Simulation summary

WSn2TaS8 (space group P3m1, No. 156) was studied in PBE+D3(BJ), where its ΔEf equals -0.6 eV atom⁻¹.

ScY2Al2N5 (space group R3m) was studied in optB88-vdW (remark: doubtful: it includes the strain energy of another functional's geometry), where its ΔEf equals -1.5 eV atom⁻¹.

PtCuAl (space group P3m1, No. 156) was studied in PET-OMat-S (machine-learned potential), where its ΔEf equals -0.4 eV atom⁻¹.

Ba2ZrTiO6 (space group Fm-3m, No. 225) was studied in DFT-PBEsol, where its ΔEf equals -3.3 eV atom⁻¹.